First-principles data

We ran MACE-MPA-0 (machine-learned potential) on Mg2Zn2SeTe3 (P-4m2, tetragonal) and found that its enthalpy of formation is -0.7 eV per atom.